Calculated properties

4H-SiC (P6₃mc, hexagonal), Ti_Si–Mg_Si center, 4H polytype, charge 0, C1 symmetry, local vibrational mode: the 3rd highest of 4, mostly of atoms other than the defect's Mg, in a phonon gap by RPBE at r2SCAN's lattice (remark: its lab check passed, but had no case like this; the ground state's spin is unsure) => ω_harm 652 cm^-1
(101)-oriented alpha-cristobalite SiO₂ with 4.9 Q3 Si-OH surface sites per nm², band of the bend of CH bonded to two C and Hf (mixed with the C-C stretch of CH bonded to two C and Hf; the 3rd highest in wavenumber of 5 such; 8 modes per cell) at the reacting site after the step O-Hf(C5H5)2Cl* + H2O → O-Hf(C5H5)2(OH)* + HCl (earlier: HfCp2Cl2 binds at O-H and loses Cl as HCl), 1.6 nm² surface cell by rev-vdW-DF2 (remark: such values missed their lab check in r2SCAN+rVV10; the product may have lower forms) => ω_harm (intensity-weighted mean) 1046 cm^-1
bare Ge(100), with buckled dimers (p(2×2)), band of the Mo-O stretch of O bonded to Ge and Mo (one mode per cell) at the reacting site after the step MoO2Cl2 → MoO2Cl* + Cl*, 1.3 nm² cell by rev-vdW-DF2 (remark: the product may have lower forms) => harmonic vibrational wavenumber ν̃ 668 cm^-1
bare Ru(0001), band of the symmetric Ru-Ti stretch of Ti bonded to two Cl and four Ru (mixed with the symmetric Ti-Cl stretch of Cl bonded to Ru and Ti; one mode per cell) at the reacting site after the step TiCl3* → TiCl2* + Cl* (earlier: TiCl4 dissociates at its bond to Cl), 1.0 nm² cell by rev-vdW-DF2 (remark: such values missed their lab check in r2SCAN+rVV10; the product may have lower forms) => harmonic vibrational wavenumber ν̃ 308 cm^-1
hydroxylated alpha-Al₂O₃ (0001) carrying 15.3 × 10¹⁴ bridging OH/cm², band of the bend of OH bonded to two Al (the highest in wavenumber of 3 such; one mode per cell) at the reacting site before the step O-SiMe3* + Al2Me6 → O-Al2Me5* + SiMe4 (earlier: SiMe3(NMe2) binds at O-H and loses NMe2 as HNMe2), 1.4 nm² surface cell by GGA-PBEsol (remark: such values missed their lab check in r2SCAN+rVV10) => harmonic vibrational wavenumber ν̃ 938 cm^-1
Si(100)-(2×1), with one H on each dimer atom, band of the antisymmetric Hf-O stretch of O bonded to C and Hf (mixed with the O-C stretch of CH3 bonded to O; one mode per cell) at the reacting site after the step Si-H* + Hf(OMe)4 → Si-Hf(OMe)3* + MeOH, 1.2 nm² cell by rev-vdW-DF2 (remark: the product may have lower forms) => harmonic vibrational wavenumber ν̃ 493 cm^-1
clean Ir(111), band of the skeletal bend at Si bonded to three F and Ir (mixed with the Ir-Si stretch of Si bonded to three F and Ir; the higher in wavenumber of 2 such; one mode per cell) at the reacting site before the step F* + SiF3* → SiF4 (earlier: SiF4 dissociates at its bond to F), 1.0 nm² surface cell by GGA-PBEsol (remark: such values missed their lab check in r2SCAN+rVV10) => harmonic vibrational wavenumber ν̃ 439 cm^-1
β-Si₃N₄(0001) with 6.0 NH₂/nm² and 6.0 NH/nm², band of the Si-N stretch of NH2 bonded to Si (the higher in wavenumber of 2 such; 2 modes per cell) at the reacting site after the step N-H* + Hf(NMe2)4 → N-Hf(NMe2)3* + HNMe2, 1.5 nm² surface cell by r2SCAN+rVV10 (remark: such values missed their lab check in r2SCAN+rVV10; the product may have lower forms) => ω_harm (intensity-weighted mean) 862 cm^-1, harmonic wavenumber with deuterium substituted for hydrogen 819 cm^-1
bare Mo(110), band of the torsion of CH3 bonded to two Mo and Pt (mixed with the symmetric Mo-C stretch of CH3 bonded to two Mo and Pt; one mode per cell) at the reacting site after the step Pt(MeCp)Me3 → Pt(MeCp)Me2* + Me*, 1.1 nm² cell by rev-vdW-DF2 (remark: such values missed their lab check in r2SCAN+rVV10; other bonds also changed, which the equation doesn't show; the product may have lower forms) => harmonic vibrational wavenumber ν̃ 383 cm^-1
bare m-HfO₂(1̄11), band of the torsion of CH3 bonded to N (mixed with the skeletal bend at Si bonded to two C, N and O; rock of CH3 bonded to Si; the highest in wavenumber of 3 such; one mode per cell) at the reacting site after the step SiMe2(NMe2)2 → SiMe2(NMe2)* + NMe2*, 1.3 nm² surface cell by rev-vdW-DF2 (remark: such values missed their lab check in r2SCAN+rVV10; the product may have lower forms) => harmonic vibrational wavenumber ν̃ 379 cm^-1
amorphous InGaZnO4 with 6.9 OH per nm², band of the O-H stretch of weakly hydrogen-bonded OH bonded to Ga and In (one mode per cell) at the reacting site after the step O-H* + Si2Cl6 → O-Si(SiCl3)Cl2* + HCl (SiCl3 = trichlorosilyl), 1.2 nm² cell by rev-vdW-DF2 (remark: such values missed their lab check in r2SCAN+rVV10; one small patch, and a learned potential made the glass; the product may have lower forms) => harmonic vibrational wavenumber ν̃ 3583 cm^-1
hexagonal GaN, Fᵢ–Si_Ga center, charge 0, Cs symmetry, local vibrational mode: the 2nd highest of 10 found about its light atoms by r²SCAN (remark: further local modes may be missing) => ω_harm 792 cm^-1